{"formula": "LiNbO3-type ZnSnO3", "sg": "R3c", "case": "(11-20) surface, ending in O over O and O, from the bulk band edges", "xc": "r²SCAN", "electron affinity χ [eV]": 5.77}